{"compound": "amorphous Ga-Zn oxide (Ga:Zn = 1:2)", "system": "H atom (neighbours Zn at 1.56 Å (which has 2 O); nearest O at 2.84 and 3.00 Å) at an O vacancy with one H 2.6 Å away (charge -1; as H on metal; the missing O was bonded to 4 Zn; the metals nearest to the vacant site are Zn at 1.5 Å, Zn at 1.6 Å, Zn at 1.8 Å, Zn at 2.1 Å and Zn at 3.5 Å)", "method": "r²SCAN", "remark": "such values missed their lab check, which had only other elements; a learned potential made the glass; metals trap two of the electrons, and in HSE06 such forms are almost never as stable as charge +1", "C_Q(²H) [MHz]": 0.067, "asymmetry parameter η of the electric field gradient tensor": 0.01}
{"compound": "α-quartz SiO₂", "system": "sulfur atom occupying an oxygen lattice site neighboring a carbon atom occupying a silicon lattice site, charge -1, spin 1/2, about C1 symmetry, nucleus: S with 1 Si at 1.97 Å, part of the defect, 3.05 Å from the atom with the most spin", "method": "r²SCAN on HSE06 geometries", "remark": "a lower, rearranged state exists", "³³S quadrupolar coupling constant C_Q [MHz]": -16.4, "atomic spin population (Voronoi partitioning) [electrons]": 0.005}
{"compound": "tetragonal ZrO₂ (P42/nmc) whose O sites are 3.12% vacant, uncompensated", "system": "clamped to the polar phase's (111) plane at -2% biaxial strain, in its own lowest orientation, Zr32O62 cell", "method": "HSE06 on r²SCAN+rVV10 geometries", "remark": "not checked against measurements", "shift of the highest occupied level from its position in the polar Pca2_1 film, using anion alignment [eV]": 0.55, "E_CBM − E_CBM(polar Pca21 film), aligned at the anions [eV]": 0.14}
{"compound": "amorphous indium-gallium oxide (1:5 In:Ga)", "system": "O atom (bonded to 3 Ga; 2.68 Å from the defect) at an O vacancy (charge +2; the missing O was bonded to 3 Ga; nearest metals Ga at 2.0 Å, Ga at 2.0 Å, Ga at 2.3 Å, Ga at 2.8 Å and Ga at 3.0 Å)", "method": "LAK on r²SCAN geometries", "remark": "such values missed their lab check; a learned potential made the glass", "¹⁷O C_Q [MHz]": 5.88}
{"compound": "Ga-on-Hf substitutional defect near the amorphous HfO₂/amorphous In₃GaZn₂O₈ heterointerface", "system": "5.8 Å into the amorphous HfO2 from interface 2, at a site bonded to 6 O", "method": "HSE", "remark": "one site in one model; a metastable level; this method missed its lab check", "E − E_V of amorphous In₃GaZn₂O₈ for the vertical 0 → -1 transition [eV]": 2.42, "reorganization energy in the final charge state, q = 0 → -1 [eV]": 1.41, "configuration coordinate displacement ΔQ for the 0/-1 transition [amu^½ Å]": 5.6}
{"compound": "hydroxylated wurtzite ZnO(0001), with 5.6 bridging OH per nm²", "system": "N atom (bonded to 2 C and Hf; one of 2 alike) of intact adsorbed Hf(NMe2)4, coverage 0.92 per nm²", "method": "PBEsol ΔSCF on r²SCAN+rVV10 geometries", "remark": "its lab check passed, but had no case like this; the slab has an unscreened polarization field; the slab's own field lowers the top's lines by roughly 0.2 eV against the substrate's; a bond of the surface opens", "N 1s core-level binding energy (CLBE, from the surface's pre-adsorption vacuum level, aligned to one measured peak) [eV]": 400.57}
{"compound": "third transition state in the aqueous cleavage of the Si-Si bond of SiF-Si at a corner of a ten-atom cage cut from silicon and capped with H, as on a (111) face (a cluster model of silicon) by acid hydrolysis with H3O⁺", "system": "3 further explicit waters, etchant at 1 mol/L, associative path; at this point: 2 H transfers", "method": "ωB97M-V/SMD//B3LYP-D4", "IAO atomic charge at the Si centre [e]": 1.13, "IAO charge on the leaving Si [e]": -0.16}
{"compound": "AlN:Te (P6₃mc) with [Te] = 6.7×10²⁰ cm⁻³ (1.39% of N sites)", "system": "periodic array of neutral dopants, at the undoped r2SCAN lattice, site symmetry m, no spin-orbit coupling", "method": "r²SCAN", "remark": "not checked against measurements", "energy shift of the bottom of the conduction band on doping, with the cores of the host atoms lined up [eV]": 0.004, "conduction-band-edge spectral weight after doping [%]": 79, "Te character at the bottom of the conduction band [%]": 0.4, "minority-minus-majority spin splitting of the conduction band minimum (CBM) [eV]": -0.170}
{"compound": "single W adatom on the Al_0.75Ge_0.25 top layer of Al(111)", "method": "GGA-PBEsol", "remark": "not checked against measurements; the adatom is metastable, as it's lower once it enters or rearranges the surface; it may sink or react before it hops; functionals disagree on its spin; the added element's arrangement is assumed", "adatom migration barrier for hopping in the most favorable direction [eV]": 0.540, "E_a for exchange with a surface atom [eV]": 0.016}
{"compound": "ZnSnO₃ in the amorphous state", "system": "reaction Sn-O + H2O → Sn-OH + H-O of one molecule with one Sn-O bond, at one 2.03 Å bond picked as typical, with the attacked Sn bonded to 6 O, and the leaving O to 1 Zn and 2 Sn at angles of 106° and 128° to the bond", "method": "PBE0-D3(BJ) on r²SCAN+rVV10 geometries", "remark": "a learned potential made the glass; the molecule falls apart with no barrier; the attacked bond doesn't fully break", "calculated Γ-point band gap of the product supercell [eV]": 3.06}
{"compound": "8-formula-unit perovskite SrTiO₃ cell containing 2 Ta in place of Ti and 1 vacant Sr site", "system": "lowest arrangement found, stress-free, space group P2, pseudocubic axes a ≤ b ≤ c", "method": "DFT-LDA", "remark": "the same calculation in r2SCAN+rVV10 missed its lab check; the cell is polar, so this may be a frozen ferroelectric's response; omits the quantum motion that keeps real SrTiO3 non-polar", "fractional soft-mode contribution to ε_ion along b": 0.25}
{"compound": "amorphous Ga-Zn oxide (Ga:Zn = 5:1)", "system": "Ga atom (bonded to 4 O; 3.16 Å from the defect) at an O vacancy holding one H (charge +1; as H on metal; the missing O was bonded to 2 Ga and 1 Zn; nearest metals Ga at 1.6 Å, Zn at 2.3 Å, Ga at 2.8 Å, Ga at 2.8 Å and Ga at 3.2 Å)", "method": "r²SCAN", "remark": "not checked against measurements; a learned potential made the glass; without the cell's charged background, about 0.2 eV higher per unit of positive charge; with the core hole its sign may differ", "Ga 1s binding energy shift in the initial-state approximation, relative to the Ga mean in the pristine film [eV]": 0.10, "ΔE_B(Ga 1s, initial state) with respect to the same site in the defect-free cell [eV]": -0.01}
{"compound": "clean c-TaN(100) with a distorted structure", "system": "surface N atom (bonded to 5 Ta, and to Co of the adsorbate; 0.5 Å below the adsorbate-free surface's top heavy atom) beside intact adsorbed CoCp2, coverage 0.65 per nm²", "method": "r²SCAN ΔSCF on r²SCAN+rVV10 geometries", "remark": "its lab check passed, but had no case like this; the thin slab distorts; the surface is metastable, as it has a lower form; partly dissociated, with a bond stretched by over 18%; the slab is probably too thin, so it may be 0.4 eV off", "N 1s BE (vs. E_F, one-point calibration to experiment) [eV]": 397.67, "N 1s relative binding energy (substrate line set to zero) [eV]": -0.75, "N 1s BE shift from the substrate line (initial-state part only) [eV]": -0.73, "N 1s core-level shift from the substrate line (final-state part only) [eV]": -0.02}
{"compound": "O(2×2)/Ru(0001) surface with hcp-site O at 1/4 ML coverage", "system": "Cl atom (in Cl3Si; bonded to Si; Cl-Si 2.05 Å) of the adsorbed product of the step Si2Cl6 → SiCl3* + SiCl3* (SiCl3 = trichlorosilyl), coverage 0.99 per nm²", "method": "r²SCAN ΔSCF on r²SCAN+rVV10 geometries", "remark": "not checked against measurements; the product may have lower forms", "Cl 2p3/2 binding energy shift relative to Cl bonded to Si in gas-phase Si₂Cl₆ (work function of the adsorbate-free surface added) [eV]": -1.88, "Cl 2p3/2 BE shift, initial-state part (adsorbate-free surface WF added, reference: Cl bonded to Si in gas-phase Si₂Cl₆) [eV]": -0.01, "Cl 2p3/2 BE shift due to final-state effects, referenced to Cl bound to Si in Si₂Cl₆ vapor (WF of the adsorbate-free surface added to the BE) [eV]": -1.87}
{"compound": "ZnCl₂ adsorbed on the W(110) surface", "method": "RPBE//rev-vdW-DF2", "remark": "the same calculation in rev-vdW-DF2 missed its lab check; some starts fell apart, so it may be short-lived", "adsorption energy (negative values indicate binding) [eV]": -1.20, "ΔE_f (vs. Zn(s), HCl(g), H₂(g)) [eV]": -2.26}
{"compound": "the reaction Al(N(CH3)2)2Cl* → Al(N(CH3)2)2* + Cl* on Al/Ru-terminated RuAl(110)", "method": "harmonic transition-state theory on optB88-vdW//rev-vdW-DF2", "remark": "the same calculation in rev-vdW-DF2 missed its lab check on barriers", "lg(k_fwd/s⁻¹) at 200 °C": 8.5, "lg(k_fwd/s⁻¹) at 300 °C": 9.4, "lg(k_fwd/s⁻¹) at 400 °C": 9.9, "log10(k_rev/s⁻¹) at 300 °C, per site at unit coverages": 13.1, "log10 of the reactive sticking coefficient at 300 °C": 0.0}
{"compound": "4H-SiC", "space_group": "P6₃mc, hexagonal", "system": "titanium atom occupying a silicon lattice site neighboring a chlorine atom occupying a carbon lattice site, in its lowest form at each charge", "method": "r²SCAN", "remark": "the spin is unsure; not checked against measurements", "relaxation volume of the defect with charge +1, electron chemical potential at the VBM [Å^3]": 16.8, "relaxation volume for q = +1, E_F at the CBM [Å^3]": 17.1, "gradient of formation energy against tensile biaxial strain, (001) plane, charge +1, p-type limit (E_F at VBM) [meV/%]": -596, "strain derivative of the defect formation energy for uniaxial stress along [100] (tensile strain positive), charge state +1, E_F at the VBM, minimum over defect orientations [meV/%]": -249, "max ∂E_form/∂ε for [100] uniaxial stress, tension positive, maximum taken over orientations, charge state q = +1, ε_F = VBM [meV/%]": -218}
{"compound": "Al- and Ta-codoped o-ZrO₂ (Pca2₁), Al at 6.25% and Ta at 6.25% of the cation sublattice", "system": "(001) film at -2% biaxial strain, one quasi-random Zr28Al2Ta2O64 cell, uniform polarization reversal with oxygen crossing the cation planes, through Pbcm", "method": "r²SCAN+rVV10", "transition-state volume per cation [Å^3]": 32.20, "calculated bandgap (at the transition state) [eV]": 3.96}
{"compound": "the gas-phase dissociative electron attachment e⁻ + VCp(OH) → VCp⁻ + OH", "method": "r²SCAN-D4//ωB97X-D3(BJ)", "remark": "not checked against measurements; a ground state's spin is unsure", "thermochemical threshold at 0 K [eV]": 4.82}
{"compound": "amorphous indium-gallium oxide (2:1 In:Ga)", "system": "random O atom, defect-free", "method": "r²SCAN with a full core hole", "remark": "such values missed their lab check; a learned potential made the glass", "mean O K-edge absorption onset over the 7 sites bonded to 3 In (cross-section threshold 0.25 Mb, 1 eV broadening, calibrated to the measured ZnO peak) [eV]": 531.18, "O K-edge XANES onset at 0.25 Mb (mean of the 18 sites with 3 In and 1 Ga nearest neighbours, broadened by 1 eV, energy scale aligned to the measured ZnO peak) [eV]": 531.97, "mean O K-edge absorption onset over the 12 sites bonded to 4 In (cross-section threshold 0.25 Mb, 1 eV broadening, calibrated to the measured ZnO peak) [eV]": 531.65, "O K-edge XANES onset at 0.25 Mb (mean of the 6 sites with 1 In and 2 Ga nearest neighbours, broadened by 1 eV, energy scale aligned to the measured ZnO peak) [eV]": 532.44, "64-site mean of the normalised first moment M_1/M_0 of the O K-edge XAS (528–548 eV integration window, 1 eV broadening, calibrated against the measured ZnO peak) [eV]": 538.42, "spectral centre of mass of the O K-edge absorption (528 to 548 eV, 1 eV smearing, calibrated using the measured peak of ZnO, minimum among 64 sites) [eV]": 537.83}
{"compound": "2×1-reconstructed (100) face of silicon with each row consisting of identically oriented OH–Si–Si–H dimers", "system": "band of the Si-O stretch of OH bonded to Si (2 modes per cell) at the reacting site before the step O-H* + O-MoO2Cl* → (O)2MoO2* + HCl (earlier: MoO2Cl2 binds at O-H and loses Cl as HCl), 1.2 nm² cell", "method": "GGA-PBEsol", "remark": "not checked against measurements; another conformer than in r2SCAN+rVV10; rough, from few k-points", "IR intensity per cell summed over both in-plane directions [km/mol]": 110}
{"compound": "the gas-phase oxidative addition IrCl(CO)3 + HI → IrHClI(CO)3", "method": "transition-state theory with Eckart tunneling on PBE0-D3(BJ)//ωB97X-D3(BJ)", "remark": "the same calculation in ωB97M-V missed its lab check on rates; may be far slower at low pressure", "log10 rate constant (cm3 molecule-1 s-1, 100 °C, high-P limit)": -16.3, "log10 rate constant (cm3 molecule-1 s-1, 200 °C, high-P limit)": -15.8, "log10 rate constant (cm3 molecule-1 s-1, 300 °C, high-P limit)": -15.5, "log10 rate constant (cm3 molecule-1 s-1, 400 °C, high-P limit)": -15.2}
{"compound": "cubic Y2O3", "space_group": "Ia-3", "system": "Mn on Y's site, on the Y site with 6 O neighbours at a mean 2.28 Å, net spin 4 μB at charge +2 and 3 μB at charge +1", "method": "HSE", "remark": "the same atoms are lower as another defect; the host also self-traps holes; such energies were too low in their lab check", "vertical photoionisation energy for hole release from charge state +2 [eV]": 1.70}
{"compound": "ZrSiO4", "space_group": "I41/amd", "system": "Y on Zr's site next to interstitial H, charge 0, C1 symmetry, local vibrational mode: the 3rd highest of 4, in a phonon gap", "method": "PBEsol at r²SCAN's lattice", "remark": "its lab check passed, but had no case like this; the structure may be metastable in r2SCAN", "harmonic vibrational frequency [cm-1]": 791}
{"compound": "Al₃Sc", "space_group": "Pm3̄m, cubic", "system": "L12 structure, in biaxial tension in (100), equal strains in the plane, free along its normal", "method": "r²SCAN", "out-of-plane strain at 0.8% biaxial strain [%]": -0.3, "out-of-plane strain at 2% biaxial strain [%]": -0.8, "out-of-plane strain at 4% biaxial strain [%]": -1.7, "out-of-plane strain at 6% biaxial strain [%]": -2.7, "out-of-plane strain at 8% biaxial strain [%]": -3.9}
{"compound": "β-Si₃N₄(0001) (6.0 OH/nm², 6.0 NH/nm²)", "system": "N atom (in C8H25N4Ti; bonded to H, 2 C and Ti; donating an H bond to O) of reacted Ti(NMe2)4 (turned into C8H25N4Ti (with H from the slab, on O)), coverage 0.67 per nm²", "method": "HSE06 ΔSCF on r²SCAN+rVV10 geometries", "remark": "its lab check passed, but had no case like this; the surface is metastable, as it has a lower form; other products may be lower", "N 1s core-level binding energy (CLBE, from the surface's pre-adsorption vacuum level, aligned to one measured peak) [eV]": 405.72, "N 1s relative binding energy (substrate line set to zero) [eV]": 2.81}
{"compound": "C replacing Si near the SiO₂/4H-SiC interfaces on both polar faces (model 3)", "system": "5.8 Å into the 4H-SiC from interface 1, the Si face, (0001), of 4H-SiC against SiO2, at a site bonded to 4 C", "method": "TASK", "remark": "one site in one model; shallow levels aren't counted", "stable charge state across the 4H-SiC band gap [e]": 0.00}
{"compound": "Al(C2H5)3 adsorbed on Al/Ir-terminated IrAl(110) precovered with 15.6 Ir per nm²", "system": "1.02 nm² cell", "method": "rev-vdW-DF2", "remark": "a bond is so stretched that an adsorbate may be little more than its pieces; an adsorbed state may be short-lived; it may split as it lands", "net charge of the adsorbed species by Bader analysis [e]": 1.10, "change in surface work function after adsorption [eV]": -1.06, "upper end of the adsorbate's harmonic vibrational spectrum [cm-1]": 2993}
{"compound": "polar orthorhombic (Pca21) HfO2 with Be on 3.12% of the cation sites and compensating vacancies on 1.56% of the O sites", "system": "(001) film at -2% biaxial strain, one quasi-random Hf31BeO63 cell, uniform polarization reversal with oxygen crossing the cation planes, through Pbcm", "method": "r²SCAN+rVV10", "anion switching displacement relative to the cations (mean) [angstrom]": 0.721, "effective charge of an anion over its travel [e]": -1.98}
{"compound": "sapphire (Al₂O₃)", "system": "sodium atom occupying an aluminum lattice site, net spin 2 μB at charge 0 and 1 μB at charge -1", "method": "r²SCAN", "remark": "less sure for a partly filled level; from an extrapolated curve; such barriers missed their lab check, and real ones can be far lower", "classical hole capture barrier at charge -1 from the configuration coordinate diagram [eV]": 0.00, "Marcus barrier for valence-band hole capture by the -1 charge state [eV]": 0.00}
{"compound": "hydroxylated monoclinic ZrO₂(1̄11) surface (4.5 bridging OH/nm²)", "system": "I atom (bonded to Si, and to Zr of the surface; accepting 2 H bonds from O) of intact adsorbed SiH2I2, coverage 0.75 per nm²", "method": "PBEsol ΔSCF on r²SCAN+rVV10 geometries", "remark": "not checked against measurements; at best metastable, as a reacted form is lower; a bond of the surface opens", "E_B(I 3d5/2) − E_B(I 3d5/2, I bonded to Si in SiH₂I₂ gas) [eV]": -2.94}
{"compound": "bcc Mo Σ5 (210)[001] symmetrical tilt grain boundary with La impurity", "system": "one solute atom per 0.89 nm²", "method": "r²SCAN", "remark": "not checked against measurements", "free surface segregation energy E_seg (bulk Mo substitutional reference, as-cleaved solute site, exothermic negative) [eV]": -4.05}